| compound | space group | system | functional | remark | result |
|---|---|---|---|---|---|
| W2SSe2Te | P3m1, #156 | V_W⁰ (next to 3 Se and 3 Te), 24 atoms/cell | r2SCAN+rVV10 | doubtful: the moment doesn't fit the electron count, so bands are partly filled on this k-mesh | net spin moment of the cell 0.750 μB; largest spin moment on one atom 0.117 μB |
| CdSe | Fm-3m | Te substituting for Se, 1 in 27 | r²SCAN | - | lattice constant a 5.702 Å; mean distance from the doped site to its 6 nearest neighbours 2.949 Å; change in volume per atom 0.865 % |
| Mg2InN | R-3m | - | PET-OMat-S (machine-learned potential) | - | shear modulus (Hill average) 30.21 GPa; Young's modulus (Hill average) 78.04 GPa; elastic constant C11 173.2 GPa; elastic constant C12 61.82 GPa; elastic constant C13 1.78 GPa; elastic constant C33 115.1 GPa |
| Y2Ni2Al3Ga | Cm | - | r²SCAN | - | bulk modulus 97 GPa |
| HfTiMoPd | P4mm, #99 | (110) surface plane, 4.6 Å thin film | GGA-PBEsol | - | surface energy 2.14 J/m² |
| Al2Ga4SeS5 | Cm, #8 | - | rev-vdW-DF2 | doubtful | mean electron mass 0.48 electron masses |
| Hf4SiN3 | P63/mmc | O substituting for N (site 1 of 2), 1 in 18 | r²SCAN | - | lattice constant a 3.210 Å; lattice constant c 23.68 Å; mean distance from the doped site to its 6 nearest neighbours 2.369 Å; change in volume per atom 0.260 % |
| CaSn2O3 | Pnma, #62 | nanosheet, layer number N = 1 | HSE06+D3 | - | calculated band gap 2.94 eV |